{"compound": "amorphous InGaZnO4", "system": "O atom (neighbours Zn at 1.93 Å (which has 5 O), Zn at 1.96 Å (4 O), Zn at 2.13 Å (4 O), In at 2.36 Å (6 O)), defect-free, quenched sample 8, 1 eV broadening, energy scale calibrated to ZnO's measured peak", "method": "r2SCAN with a full core hole", "remark": "not checked against measurements; a learned potential made the glass", "peak absorption cross section at the oxygen K edge (1st peak out of 2) [Mb]": 1.21, "X-ray absorption cross-section σ at the 2nd of 2 O K-edge peaks [Mb]": 0.66}